First-principles data

amorphous InGaZnO4, Zn atom (neighbours O at 1.98, 1.99, 1.99 and 2.05 Å; nearest metal Zn at 3.00 Å; 2.2 Å from the defect) at an O vacancy (charge +2; the missing O was bonded to 1 In, 1 Ga and 2 Zn; nearest metals Ga at 2.0 Å, Zn at 2.1 Å, Zn at 2.2 Å, In at 2.4 Å and Ga at 3.5 Å) by r2SCAN ΔSCF (remark: not checked against measurements; a learned potential made the glass; without the cell's charged background, about 0.2 eV higher per unit of positive charge) → core-level Zn 2p binding-energy shift (relative to its element's mean in the defect-free film) 0.75 eV